Computed values

antipolar Hf0.5Zr0.5O2 (orthorhombic, Pbca, No. 61) with site occupancies of 6.25% Al (cation) and 3.12% F (anion), fully relaxed, single Hf15Zr15Al2O62F2 SQS
functional: r2SCAN+rVV10
effective coordination number of O: 3.4
average bond distance of O to its bonded neighbors: 2.124 angstrom
effective coordination number of F: 1.7
average bond distance of F to its bonded neighbors: 1.985 angstrom

clean Ru(10-10) surface after uptake of 6.5 F atoms/nm², removal of one surface atom as RuF5(g), 0.92 nm² supercell
functional: RPBE//r2SCAN+rVV10
remark: not checked against measurements; an upper bound; its electronic state is in doubt; r2SCAN+rVV10's magnetism here may be an artefact
minimum removal energy over the sites sampled, any ligands coming from the surface: 6.08 eV

polar orthorhombic hafnium(IV) oxide in No. 29, fluorine substituting for oxygen paired with a missing oxygen atom, charge 0, spin 1/2, on the O site with 3 Hf at a mean 2.10 Å and the O site with 4 Hf at a mean 2.18 Å, about C1 symmetry, nucleus: Hf with 7 O at 2.03 to 2.26 Å, 5.9 Å from the atom with the most spin
functional: HSE06
remark: hardly checked against measurements for such a metal; the electron may be partly the host's own; the orbital term is left out, and may be large; the isotropic part lacks core polarization
¹⁷⁷Hf Fermi contact hyperfine interaction: 9.14 MHz
dipolar ¹⁷⁷Hf hyperfine coupling constant T (A∥ = a_iso + 2T): 0.41 MHz

uncovered (110) face of tungsten, band of the in-plane vibration of H bonded to three W (mixed with the up-and-down vibration of H bonded to three W; the higher in wavenumber of 2 such; one mode per cell) at the reacting site after the step EtSH → SEt* + H* (EtSH dissociates at a bond to H), 1.1 nm² surface cell
functional: r2SCAN+rVV10
remark: not checked against measurements; the product may have lower forms
surface-normal component of the infrared intensity per cell: 0.1 km/mol

Ga on As's site near the interface of Al2O3 on In0.5Ga0.5As(110), 3.1 Å into the In0.5Ga0.5As from interface 1, the upper (110) face of In0.5Ga0.5As against Al2O3, at a site bonded to 2 Ga + 2 In
functional: HSE06
remark: one site in one model; one charge is only metastable; this method missed its lab check
energy of the +2/0 transition level relative to the valence-band edge of In0.5Ga0.5As: -0.01 eV
distance below the In0.5Ga0.5As CBM of the Fermi level at which charge states +2 and 0 have equal formation energy: 0.53 eV
thermodynamic transition level ε(+2/0) relative to the valence band maximum of amorphous Al2O3: 4.07 eV
E_CBM(a-Al2O3) − ε(+2/0): 1.37 eV
energy of the +1/0 transition level relative to the valence-band edge of In0.5Ga0.5As: -0.08 eV
distance below the In0.5Ga0.5As CBM of the Fermi level at which charge states +1 and 0 have equal formation energy: 0.60 eV

aniline adsorbed on bare Ge(111), with adatoms and rest atoms (2×2), associative (non-dissociative) adsorption at 0.60 nm⁻²
functional: RPBE-D3//r2SCAN+rVV10
remark: the same calculation in r2SCAN+rVV10 missed its lab check; a bond of the surface opens
E_ads (negative for stable adsorption): -0.62 eV

elementary step *H2O → *OH + *H on Rh(211) in the presence of 1.7 adsorbed MeCp per nm², supercell area of 1.78 nm²
functional: harmonic transition-state theory on optB88-vdW//rev-vdW-DF2
remark: the same calculation in rev-vdW-DF2 missed its lab check on clean surfaces' barriers; the layer has a lower arrangement that the search missed; counts from the reactant's rearranged layer
log₁₀(k_−1/s⁻¹), reverse step, per site with θ = 1 for each reacting adsorbate, T = 300 °C: 2.0

amorphous In-Ga-Zn oxide (In:Ga:Zn = 1:2:1), O atom (bonded to 3 Ga and 1 Zn; 2.93 Å from the defect) at an O vacancy holding one H (charge +1; as H on metal; the missing O was bonded to 1 In and 2 Ga; nearest metals Ga at 1.8 Å, In at 2.3 Å, Zn at 2.8 Å, Zn at 2.8 Å and Zn at 3.1 Å)
functional: LAK on r2SCAN geometries
remark: such values missed their lab check; a learned potential made the glass
¹⁷O quadrupolar coupling constant C_Q: -2.06 MHz

monoclinic gallium sesquioxide, chlorine substituting for oxygen paired with zinc substituting for gallium, net charge 0, O and Ga sites with O–Ga bond lengths of 1.84–1.94 Å (×3) and 1.84–1.87 Å (×4) respectively
functional: r2SCAN
remark: such values missed their lab check
initial-state O 1s core-level binding energy shift relative to the pristine crystal, averaged over 2 atoms at 2.3 Å from the defect center (lower value of 2 inequivalent site types at that distance): -0.55 eV
initial-state chemical shift of the oxygen 1s binding energy, referenced to the perfect lattice, for the atom with the higher value of 2 distinct kinds lying 2.3 Å from the centre of the defect: -0.35 eV
initial-state O 1s BE shift vs. the perfect crystal (avg. of 2 atoms, 3.1 Å from defect center): -0.10 eV
initial-state O 1s BE shift vs. the perfect crystal (avg. of 2 atoms, 3.3 Å from defect center): 0.21 eV
O 1s binding energy shift relative to defect-free bulk in the initial-state approximation (single atom 3.8 Å from the defect centre): 0.31 eV
initial-state ΔBE(O 1s) w.r.t. perfect crystal (one atom at r = 3.9 Å from defect center, 3rd highest value of 3 site types at this r): -0.08 eV

gas-phase ion-pair formation e⁻ + NbCl5(NMe3) → NbCl5⁻ + NMe3⁺ + e⁻
functional: B2GP-PLYP-D3(BJ)//ωB97X-D3(BJ)
remark: not checked against measurements
thermochemical threshold at 0 K: 5.69 eV

amorphous oxide with a metal composition of In:Ga:Zn = 3:1:1, O atom (neighbours Ga at 1.90 Å (which has 5 O), Ga at 1.90 Å (4 O), In at 2.09 Å (4 O); 4.33 Å from the defect) at an O vacancy holding one H (charge 0; as H on metal; the missing O was bonded to 1 In and 3 Zn; nearest metals Zn at 2.0 Å, Zn at 2.0 Å, In at 2.2 Å, Zn at 2.8 Å and In at 3.0 Å)
functional: r2SCAN
remark: not checked against measurements; a learned potential made the glass; it may ionize in a larger cell; this form is never the stable one in HSE06
¹⁷O Fermi contact term: -71.4 MHz
principal ¹⁷O hyperfine coupling constant of smallest magnitude: -63.8 MHz
intermediate-magnitude principal component of the oxygen-17 hyperfine interaction: -64.1 MHz
¹⁷O HFC tensor principal value of greatest magnitude: -86.2 MHz

ZrO2:Eu (12.5 cat%) in the monoclinic P21/c phase with compensating V_O on 3.12% of sites, fully relaxed, single Zr28Eu4O62 SQS
functional: HSE06
remark: not checked against measurements; 4f levels left out
computed energy gap (counting any defect levels): 5.2 eV

bilayer of H-MoSeTe (Se-Mo-Te from the bottom) on H-MoSeTe (Te-Mo-Se from the bottom) in AbA BcB stacking, sites labeled bottom to top, uppercase for anions and lowercase for cations
functional: LDA
remark: not checked against measurements
interlayer distance between facing atomic planes: 2.937 angstrom
electrostatic potential step Δφ across the slab (vacuum above minus below): -96.4 mV
rigid-layer shear mode frequency: 19.6 1/cm
ω_LBM (rigid layers): 30.3 1/cm
ΔEVB at K (two highest valence bands): 99 meV
ΔV (electrostatic potential averaged over atomic sites, top layer − bottom layer): -93.4 mV

reaction Al(C2H5)(acac)* → Al(acac)* + C2H5* on Al/Cu-terminated η2-CuAl(001) (axes b < c < a), acac: acetylacetonate
functional: optB88-vdW//rev-vdW-DF2
remark: the same calculation in rev-vdW-DF2 missed its lab check; the barrier may be too low, as DFT didn't follow the whole path; a much lower path may exist
activation energy (Ea) relative to the adsorbed reactant state: 1.76 eV

shorted capacitor of tetragonal (P42/nmc) Hf0.5Zr0.5O2 (100) between O-ended IrO2(100) electrodes, 8 cation planes thick, ordered alloy, clamped to the polar phase's lattice, pseudocubic indices, fourfold axis in the plane along the polar phase's long axis, rutile IrO2 strained to fit the film, abrupt single-domain model
functional: r2SCAN+rVV10
remark: not checked against measurements; an electrode reconstructed
out-of-plane polarization change ΔPz from cubic fluorite to the film-center structure at zero field: 0.1 μC/cm²
electric flux density D at mid-thickness of the film: 0.1 μC/cm²
out-of-plane strain ε33 at the film's midplane (reference: bulk at the same in-plane lattice): 0.0 %

an O vacancy near the interface of SiO2 on Si(001), 0.0 Å into the Si from interface 1, total charge 0, reaction: Si-Si + NH3 → Si-NH2 + H-Si
functional: r2SCAN+rVV10
remark: one path at one site in one model; the bonds that change differ from those named; may include a change elsewhere in the stack; not checked against measurements
IS energy referenced to the separated reactants, neutral site and gas-phase NH3: -0.54 eV
EFS relative to neutral site + NH3(g): 0.06 eV